First-principles data

substrate-free 1L 2H-MoS$_{2}$ with one N adatom by HSE06 (remark: the same atoms are lower as another defect; not checked against measurements) => binding energy of the free neutral atom to the sheet (positive if bound) 0.86 eV
initially bare GaAs(110), after adsorbing 2.2 HF per nm², 1.35 nm² cell by r2SCAN+rVV10 => mean net atomic charge (Bader) before modification, surface As that gains 1 added H neighbours -0.63 e, avg. Bader partial charge, surface As carrying 1 added H, after modification -0.31 e, ⟨d(As–Ga)⟩ of the intact back bonds before modification for surface As bonded to 1 of the added H atoms 2.435 Å, final mean length of surviving As–Ga back bonds at surface As coordinated by 1 added H 2.461 Å
C54 TiSi$_{2}$ [#70], migration of the As$_{\mathrm{Si}}$–V$_{\mathrm{Si}}$ pair, path: the lowest for long-range travel along one line by RPBE (remark: not checked against measurements) => diffusion energy barrier 0.82 eV
freestanding (111)-oriented monoclinic HfO$_{2}$ (P21/c) thin film with a thickness of 2 cation layers, with 4 H2O taken up on each face per 49 Å² cell by r2SCAN+rVV10 (remark: not checked against measurements) => out-of-plane distance between metal-ion layers 1 and 2, numbered from each free surface and averaged over the two 2.819 Å
Mo/Mo(110), single adatom at a close-packed step with alternating Mo and Bi edge atoms by PBEsol (remark: the adatom is metastable, as it's lower once it enters or rearranges the surface; the added element's arrangement is assumed) => adatom energy at the step bottom relative to the terrace -0.395 eV
reaction H$_{3}$PO$_{4}$ + Si(OH)$_{3}$(OS(O)$_{2}$(OH)) → Si(OH)$_{3}$(OP(O)(OH)$_{2}$) + H$_{2}$SO$_{4}$ in aqueous solution, undissociated molecules at 1 mol/L in pure water, no explicit solvent by LC-ωPBE-D3(BJ)/SMD//B3LYP-D4 (remark: checked against only a few measurements) => ΔG$_{rxn}$ at 25 °C -7.4 kJ mol⁻¹
polar orthorhombic HfO$_{2}$ whose cation sites are 12.5% La and 6.25% Ce, with 3.12% of the O sites vacant to compensate, stress-free, one quasi-random Hf26La4Ce2O62 cell, uniform polarization reversal with the polar and spacer layers swapping roles by r2SCAN (remark: not checked against measurements; the polar phase is strongly distorted) => transition-state energy for polarization switching, relative to the initial polar state 31.7 meV per formula unit, energy difference between the reversed and initial states at fixed dopant positions 9.8 meV per formula unit, ferroelectric polarization P$_{s}$ along c, half of the total reversal 2P_s 29.5 μC/cm²
Ti$_{3}$SiC$_{2}$ MAX phase, r2SCAN structure by r2SCAN => mean Fermi velocity v$_{F}$ 5.64 ×10⁵ m/s
reaction SiHF$_{2}$Br(g) → SiF$_{2}$Br(g) + H(g) by PBE0-D3(BJ)//ωB97X-D3(BJ) (remark: not checked against measurements) => BDE(0 K) 3.84 eV
cleavage of the Si–O bond in Si(CH$_{3}$)$_{2}$F-OSiH$_{3}$, a molecular model of low-k organosilicate glass, by the OH⁻ ion in water, 3 further explicit waters, etchant at 1 mol/L, associative path by B3LYP-D4/C-PCM (remark: this method missed its lab check) => rise in G at 25 °C evaluated between the same two points as the ωB97M-V barrier 57.4 kJ mol⁻¹
pristine Cu$_{2}$O(111), ordered monolayer of the phosphonic acid C6H7O3P (R-PO(OH)2 → RPO3H* + H*, R = phenyl, H* on a surface anion), 3.23 molecules per nm², 1 per cell by r2SCAN+rVV10 on rev-vdW-DF2 geometries (remark: this kind of calculation missed its lab check; such changes were mostly too negative; a non-stoichiometric surface may be more stable; includes a rearrangement of the surface) => work function shift ΔΦ on coating (vacuum-level step, excluding band bending) -1.03 eV
amorphous In-Ga-Zn oxide (In:Ga:Zn = 1:3:6), Zn atom (bonded to 4 O; 3.46 Å from the defect) at interstitial H (charge -1; as a hydroxyl; nearest metals Zn at 2.4 Å, Ga at 2.4 Å, Zn at 2.6 Å, Ga at 2.9 Å and Zn at 3.2 Å) by LAK on r2SCAN geometries (remark: such values missed their lab check; a learned potential made the glass; it may ionize in a larger cell; metals trap two of the electrons, and in HSE06 such forms are almost never as stable as charge +1) => ⁶⁷Zn C_Q 14.6 MHz
surface-bound SiH$_{3}$SiH$_{2}$SiH$_{2}$ on silicon-terminated NiSi$_{2}$(111) by r2SCAN+rVV10//rev-vdW-DF2 (remark: the same calculation in rev-vdW-DF2 missed its lab check; some starts fell apart, so it may be short-lived) => formation energy (reference species: SiH$_{4}$(g), H$_{2}$(g)) -0.85 eV
the gas-phase dissociative ionization e⁻ + Ge(NH2)4 → Ge(NH2)3 + NH2⁺ + 2 e⁻ by CCSD(T)//ωB97X-D3(BJ) (remark: not checked against measurements) => E$_{th}$ (thermochemical, 0 K) 14.99 eV
amorphous ternary oxide containing gallium and zinc in a mole ratio of 1 to 5, Zn atom (neighbours O at 1.87, 1.91 and 1.97 Å; nearest metal Ga at 2.88 Å; 2.3 Å from the defect) at an O vacancy (charge +2; the missing O was bonded to 1 Ga and 3 Zn; nearest metals Zn at 2.1 Å, Zn at 2.2 Å, Zn at 2.3 Å, Ga at 2.4 Å and Zn at 3.5 Å) by LAK on r2SCAN geometries (remark: such values missed their lab check; a learned potential made the glass; includes a lasting rearrangement of the glass) => ⁶⁷Zn C_Q 52.2 MHz, quadrupole asymmetry parameter η 0.25
a-SiO$_{2}$ with an OH site density of 4.1 sites/nm², reaction O-H* + RuCp2 → O-Ru(C5H5)* + CpH (RuCp2 = bis(cyclopentadienyl)ruthenium) at a full inhibitor layer of bis(dimethylamino)dimethylsilane (bound by SiMe2(NMe2)2 + H* → SiC4H12N* + C2H7N; 2.1 per nm²), less one molecule per cell,, 1.45 nm² cell by r2SCAN+rVV10 (remark: not checked against measurements; one patch of a glass that a learned potential made; the reference layer relaxed to a lower form; the slab has a lower form) => TS energy relative to separated reactants 1.63 eV, activation barrier from the adsorbed state 2.32 eV, E$_{TS}$(inhibited) − E$_{TS}$(uninhibited), each at its best site 1.05 eV, E(adsorbed products) − E(separated reactants) 0.81 eV, ΔE$_{r}$ for non-interacting reactants going to non-interacting products 2.06 eV